Simulation summary

## monoclinic ordered In$_{0.125}$Al$_{0.875}$N [Pm], carbon replacing nitrogen (C$_\text{N}$) (site 2 of 8), 1 in 16
r²SCAN+D3(BJ) results
remark: doubtful: it includes the strain energy of another functional's geometry
substitution energy: 4.73 eV

## hexagonal ordered W$_{0.75}$Mo$_{0.25}$C [P-6m2], (11-20) face, 7.2 Å film
hybrid DFT (HSE06) results
theoretical band gap: 0.00 eV

## rhombohedral Zn$_7$S$_4$Te$_3$ [R3m], antimony replacing tellurium (Sb$_\text{Te}$) (site 1 of 3), 1 in 9
DFT (r2SCAN) results
lattice constant a: 4.021 Å
lattice constant c: 69.61 Å
mean distance from the doped site to its 4 nearest neighbours: 2.547 Å
change in volume per atom: -0.276 %

## cubic Rb$_2$LiAlH$_6$ [Fm-3m]
DFT (r2SCAN) results
lattice constant a: 8.068 Å

## tetragonal Y$_2$HfGa$_2$ [P4/mbm], (100) face, 7.3 Å film
DFT (PBEsol) results
work function: 3.10 eV

## tetragonal ordered W$_{0.75}$Mo$_{0.25}$ [I4/mmm], (100) face, 8.9 Å film
HSE12s results
work function: 4.86 eV

## monoclinic CdRbSbBr₂Cl₄ [C2]
DFT (r2SCAN) results
energy of formation: -1.35 eV per atom

## hexagonal TiPdAl [P6$_3$/mmc], (10-10) face, 7.7 Å film
MACE-MPA-0 (machine-learned potential) results
surface energy: 1.76 J/m²

## Fe4Pt4Ni5 [P-1], Co substituting for Ni (next to 4 Fe and 8 Ni), 1 in 10
DFT (r2SCAN) results
density of states within about 0.4 eV of the Fermi level: 0.618 states/eV per atom
spin polarisation near the Fermi level: -56.17 %
net spin moment of the cell: 36.08 μB
largest spin moment on one atom: 3.212 μB

## trigonal Ni$_2$In$_3$ [P-3m1], magnesium replacing nickel (Mg$_\text{Ni}$), 1 in 12
DFT (r2SCAN) results
substitution energy: 0.79 eV

## monoclinic La$_6$SiGe$_2$Se$_3$ [C2/m]
HISS results
theoretical gap between filled and empty levels: 0.000 eV

## InGa4AsSb4 [Cm], neutral Cu interstitial, 30-atom cell, from the pure elements
hybrid DFT (HSE06) results
remark: doubtful: it includes the strain energy of another functional's geometry
defect formation energy: 1.66 eV

## MgIn2O4 [Imma], Ag substituting for Mg, 1 in 4
PBEsol+SOC results
remark: doubtful
net spin moment of the cell: 0.111 μB
largest spin moment on one atom: 0.049 μB

## tetragonal Mn$_2$Co$_4$ZnIn [P4/mmm]
DFT (PBEsol) results
theoretical band gap: 0.00 eV

## monoclinic GdRuO$_4$ [P2$_1$/c]
MS-B86bl results
remark: not the ground state; doubtful: it includes the strain energy of another functional's geometry
energy of formation: -1.84 eV per atom

## orthorhombic silica [P2$_1$2$_1$2$_1$], beryllium replacing silicon (Be$_\text{Si}$) (site 2 of 2), 12.5% Be
WC results
theoretical widest gap near the Fermi level: 5.123 eV
theoretical gap between filled and empty levels: 0.103 eV
lab value: undoped SiO2 (phase not stated): band gap = 9.0 eV (300 K)